Simulation summary

electron ionization of gaseous GeH₂(C₂H₄) with neutral loss of GeH₂ to leave C₂H₄⁺ and 2 free electrons | r2SCAN-D4//ωB97X-D3(BJ) (remark: not checked against measurements) | thermochemical threshold at 0 K: 11.17 eV
wurtzite GaN [No. 186], In incorporated on the Ga sublattice, neutral defects, 1 × 10²⁰ cm⁻³, directionally averaged | PBEsol (partly with r2SCAN force constants) + T-matrix and Boltzmann transport (remark: the same calculation in r2SCAN missed its lab check) | κ_lat at 300 K with boundary scattering (L = 20 nm): 17.6 W/(m K) | κ_lat at 300 K with boundary scattering (L = 100 nm): 41.6 W/(m K) | κ_lat at 300 K with boundary scattering (L = 1000 nm): 82.8 W/(m K)
m-HfO₂, Ti–O complex (Ti_Hf–Oᵢ), charge -2, on the O site with 3 Hf at 2.04 to 2.14 Å, atom: Hf with 8 O at 2.05 to 2.37 Å, 1.9 Å from the defect | PBEsol ΔSCF on r2SCAN geometries (remark: such values missed their lab check, which had only other elements; the frozen core may make Hf's shifts 10 to 20% too large) | Hf 4f XPS chemical shift relative to the defect-free host: -0.57 eV
bare Ru(0001) slab, (1,3-cyclohexadiene)(p-cymene)ruthenium adsorbed on a full inhibitor layer of butanethiol (bound by BuSH → C4H9S* + ½ H2; 5.7 per nm²), less one molecule per cell,, in-plane cell area 1.57 nm² | transition-state theory on optB88-vdW//r2SCAN+rVV10 (remark: not checked against measurements; with estimated vibrations) | Arrhenius E_des for intact molecular desorption at 250 °C: 0.96 eV | decadic logarithm of the molecular desorption rate constant in s⁻¹ at 150 °C: 7.4 | decadic logarithm of the molecular desorption rate constant in s⁻¹ at 250 °C: 9.6 | decadic logarithm of the molecular desorption rate constant in s⁻¹ at 350 °C: 11.1
non-crystalline In₂O₃, In atom (bonded to 6 O at 2.06 to 2.37 Å), quenched, defect-free, sample ID 2 | r2SCAN (remark: such values missed their lab check, which had only other elements; a learned potential made the glass) | ¹¹⁵In C_Q: 202 MHz | asymmetry parameter η of the electric field gradient tensor: 0.66
the gas-phase dissociative electron attachment e⁻ + HfCl3(acac) → HfCl2(acac)⁻ + Cl, acac: acetylacetonato | PBE0-D3(BJ)//ωB97X-D3(BJ) (remark: not checked against measurements; a ground state's spin is unsure) | thermochemical threshold at 0 K: 3.40 eV
TiN [Fm-3m], F migration by the interstitial mechanism, at the highest saddle for diffusion in three dimensions, F next to 4 Ti and 2 N, host N displaced off the lattice sites | r2SCAN | lower F vibrational frequency ħω normal to the jump path in a rigid host lattice: 71 meV | higher vibrational energy ħω of F perpendicular to the migration path (host atoms fixed): 79 meV
homogeneous gas-phase protolytic reaction between Rh(CH₂CHCH₂)(CO)₂ and HI producing RhI(CO)₂ and CH₃CHCH₂ | ωB97X-D3(BJ) | TS entropy at 298 K and 1 bar relative to separated reactants (singlet pathway, step 2 of 2): -150.2 J/(mol K) | ZPE contribution to ΔH‡ referenced to infinitely separated reactants (singlet channel, step 2 of 2): 9.1 kJ/mol
the aqueous cleavage of the Ga-As bond of Ga(OH)2(H2O)-AsH2 (a cluster model of GaAs) by acid hydrolysis with H3O⁺, 6 further explicit waters, etchant at 1 mol/L, hydrolysis | ωB97M-V/SMD//B3LYP-D4 (remark: this method missed its lab check; includes the metal's uptake of water; the metal may hold too few waters) | complexation free energy at 25 °C (reactant complex minus separated reactants): -28.6 kJ/mol | Gibbs energy of the first transition state relative to the separated reactants (3 H transfers, 25 °C): 52.5 kJ/mol | Gibbs free energy of the intermediate (bond intact, no new ligand other than water on the metal) relative to the separated reactants at 25 °C: -3.8 kJ/mol | relative free energy of the product complex (PC) at 25 °C, with the sum of the isolated reactants set to zero: -16.8 kJ/mol
glassy TiO₂, reaction Ti-O + H2O → Ti-OH + H-O of one molecule with one Ti-O bond, one representative site, d(Ti–O) = 1.77 Å, ∠Ti–O–Ti = 155°, attacked Ti bound to 6 O, leaving O to 2 Ti | rev-vdW-DF2 on r2SCAN+rVV10 geometries (remark: barely checked against measurements; a learned potential made the glass; other bonds change too; probably about 0.2 eV too low, to judge by coupled cluster on molecules; the search is unsure in glasses with a metal; the attacked bond doesn't fully break) | reaction barrier measured from the free molecule and the empty glass: 1.19 eV
diamond cubic Si [No. 227], N interstitial, defect charge of -1 | r2SCAN (remark: such values missed their lab check; one k-point can split like atoms by about 0.3 eV; the frozen core may make Si's shifts 10 to 20% too large) | mean initial-state Si 2p binding energy shift of 2 atoms at 1.6 Å from the defect centre, relative to the pristine crystal: -0.88 eV | mean initial-state Si 2p binding energy shift of 2 atoms at 2.8 Å from the defect centre, relative to the pristine crystal: -0.60 eV | initial-state ΔBE(Si 2p) vs. defect-free crystal (single atom at r = 3.1 Å from defect center): -0.58 eV | initial-state ΔBE(Si 2p) vs. defect-free crystal (single atom at r = 3.2 Å from defect center): -0.57 eV | Si 2p binding energy shift from the defect-free crystal in the initial-state approximation, for one atom 3.4 Å from the defect centre (lower value of 2 site types at this distance): -0.50 eV | initial-state ΔE_B(Si 2p) w.r.t. perfect crystal (avg. of 2 atoms at r = 3.4 Å from defect center, higher-valued of 2 site types at this r): -0.26 eV
zinc-blende InP [F-43m], interstitial Mn | r2SCAN+rVV10 (remark: a lower state may be missing) | no. of unpaired electrons for defect charge +2: 5 | no. of unpaired electrons for defect charge +1: 4 | local magnetic moment on the Mn atom in charge state +2, within its PAW sphere: 4.13 Bohr magnetons | local magnetic moment on the Mn atom in charge state +1, within its PAW sphere: 3.65 Bohr magnetons
monoclinic InGaZnO₄ [No. 10], H–O complex (Hᵢ–Oᵢ), Ga and Zn ordered in rows, charge 0, spin 1/2, about C1 symmetry, nucleus: O with 1 Ga at 1.84 Å and 2 Zn at 1.95 to 2.02 Å, 2.33 Å from the atom with the most spin | r2SCAN on HSE06 geometries (remark: this charge is never the stable one; in a test radical the isotropic part was over 25% off the all-electron value) | isotropic ¹⁷O hyperfine constant A_iso: -63.2 MHz | ¹⁷O axial hyperfine parameter b with A∥ = a + 2b: -33.8 MHz
gas-phase oxidative addition Ir(C2H4)Cp + HCl → IrH(C2H4)CpCl | r2SCAN-D4//ωB97X-D3(BJ) (remark: the same calculation in ωB97M-V missed its lab check on transition metals' reaction enthalpies) | ΔH of reaction at 298 K: -196.0 kJ/mol
the gas-phase reaction Al(N(CH3)2)(C2H5)2 → Al(N(CH3)2)(C2H5) + C2H5 | a collision-limit estimate on PBE0-D3(BJ) with Lindemann falloff (remark: not checked against measurements) | common logarithm of an upper bound to k in s⁻¹ at 300 °C, N₂ bath gas at 100 Pa: -8.1
Lu-doped monoclinic HfO₂ (P21/c) with Lu on 18.8% of cation sites and charge-compensating vacancies on 4.69% of O sites, stress-free, Hf₂₆Lu₆O₆₁ SQS supercell, one configuration | r2SCAN+rVV10 | monoclinic cell angle: 98.9 ° | unit-cell volume per cation site: 34.97 Å3